## process H2O2 + Si(GeH3)2(OSiH3)2 → H2O + Si(GeH3)(OGeH3)(OSiH3)2 in the aqueous phase, 1 M in pure H2O, no dissociation, no explicit solvent waters
ωB97M-V/C-PCM//B3LYP-D4 results
remark: checked against only a few measurements
G(products) − G(reactants) at 25 °C: -470.0 kJ/mol

## reaction of Hf(OH)3(NHHf(OH)3) with H2O in water to yield Hf(OH)3(NH2) and Hf(OH)4, 1 M in pure H2O, no dissociation, no explicit solvent waters
PBE0-D3(BJ)/SMD//B3LYP-D4 results
remark: checked against only a few measurements
G(products) − G(reactants) at 25 °C: -54.0 kJ/mol

## process HF + Si(NH2)3(SiH3) → SiF(NH2)3 + SiH4 in the aqueous phase, 1 M in pure H2O, no dissociation, no explicit solvent waters
LC-ωPBE-D3(BJ)/SMD//B3LYP-D4 results
remark: checked against only a few measurements; the continuum hydrates HF too weakly
G(products) − G(reactants) at 25 °C: -159.7 kJ/mol

## formation of P(O)(OH)2(OAl(OH)2(H2O)) and SbH3 from H3PO4 and Al(OH)2(SbH2)(H2O) in water, 1 M in pure H2O, no dissociation, no explicit solvent waters
r2SCAN-D4/SMD//B3LYP-D4 results
remark: checked against only a few measurements
G(products) − G(reactants) at 25 °C: -126.6 kJ/mol